At the r2SCAN + one-dimensional multiphonon theory with HSE06 coupling level, C on O's site in monoclinic HfO2 [P21/c] (on the O site with 3 Hf neighbours at a mean 2.08 Å, net spin 1 μB at charge +1 and 0 μB at charge 0, in a metastable form at charge 0) (remark: it has rearranged away from the named sites; one charge is never the lowest (negative U); the carrier changes its orbital on the way; other routes probably dominate; depends on where the coupling is taken; such values missed their lab check badly, and real capture can be far faster) shows a direct non-radiative multiphonon capture cross-section for electrons at 300 K, defect initially in charge state +1 of 7.1e-17 cm².

At the r2SCAN level, vacancy-mediated Ti diffusion in Rh [Fm-3m] (on Rh's site, paired with a vacancy of Rh) (remark: not checked against measurements) shows a 3D migration barrier of 1.84 eV, an E_saddle,max (solute hops) − E_min (solute–vacancy pair) of 1.10 eV and a solute–vacancy binding energy (positive = attractive) of -0.05 eV.

At the ωB97M-V/SMD//B3LYP-D4 level, Y-O bond breaking by F⁻(aq) in Y2O3 modeled as an Y(OH)F(H2O)-OY(OH)2(H2O) cluster (3 further explicit waters, etchant at 1 mol/L, a path on which the metal first binds the new group) (remark: this method missed its lab check; the metal has fewer neighbors than in many solids, so may react far more easily than its film; the metal may hold too few waters; ωB97M-V's barriers on metals are below measured ones; forms with a further bridge, which can be much lower, were left out) shows a gas-phase electronic contribution to the activation free energy at 25 °C of 24.2 kJ mol⁻¹, an implicit solvation term in ΔG‡ (25 °C) of 18.2 kJ mol⁻¹, a ZPE part of the Gibbs barrier (25 °C) of 0.0 kJ mol⁻¹, a thermal enthalpy term ΔH‡_therm of the Gibbs energy of activation at 25 °C of -3.6 kJ mol⁻¹ and a ΔG‡ − ΔH‡ at 25 °C (entropic term, −TΔS‡) of 6.6 kJ mol⁻¹.

At the HSE06-D3(BJ)//r2SCAN+rVV10 level, the reaction O-H* + Hf(MeCp)2Me(OMe) → O-Hf(MeCp)2Me* + MeOH (Hf(MeCp)2Me(OMe) = methoxo(methyl)bis(methylcyclopentadienyl)hafnium) on a-SiO2 with an OH site density of 4.1 sites/nm² (1.45 nm² cell) (remark: not checked against measurements; one patch of a glass that a learned potential made; the reference surface relaxed to a lower form; the slab has a lower form) shows a reaction energy before product desorption, relative to the separated reactants of -1.28 eV, a net reaction energy with reactants and products at infinite separation of -1.27 eV and a reaction energy for desorption of the gaseous product of 0.02 eV.